formula & space group & case & theory & result & experimental value \\
\hline
Fr2AgYBr2Cl4 & I4/mmm & - & PET-MAD-S 1.6 (machine-learned potential) & enthalpy of formation -2.07 eV atom⁻¹ & - \\
Sc3Zn2In & P4/mmm & - & r2SCAN+SOC & mean atomic volume 19.7 Å^3/atom & - \\
NbFeNiSi2 & I-4m2 & - & HSE06 & elastic modulus C33 389.7 GPa; elastic modulus C44 102.1 GPa; Poisson's ratio (Voigt–Reuss–Hill average) 0.278; speed of sound (longitudinal, polycrystalline) 7.375 km s⁻¹; polycrystalline shear wave velocity 4.091 km s⁻¹; θ_D from elastic constants 583.3 K & - \\
HgZn3S2Se2 & Pmm2 & - & PET-OMat-S (machine-learned potential) & bulk modulus B 57 GPa & - \\
LaAuGa2Al4 & P4/mmm & - & PET-MAD-S 1.6 (machine-learned potential) & mean atomic volume 19.3 Å^3/atom & - \\
Zr2P2O & C2/m & -3% biaxial strain in the (100) plane & PET-MAD-S 1.6 (machine-learned potential) & strain-induced change in total energy 24.83 meV/atom; half-trace of the in-plane stress tensor (compression negative) -7.378 GPa & - \\
Hg7Sn & Fm-3m & - & r²SCAN & ρ_calc 12.33 g/cm3; average distance from each atom to its closest neighbor 3.310 Å; cell length a 9.361 Å; average nearest-neighbor distance at the 12-coordinate Hg site 3.310 Å & - \\
germanium diselenide & I-42d & ε_biax = +3% in the (110) plane & GGA-PBEsol & minimum optical phonon frequency ω_min at the Γ point (imaginary modes negative) 41.95 cm^-1; average high-frequency dielectric constant 7.996; isotropically averaged refractive index n(λ → ∞) 2.828 & unstrained GeSe2 (phase not stated): refractive index = 3.32 (at 589 nm, greatest principal value) \\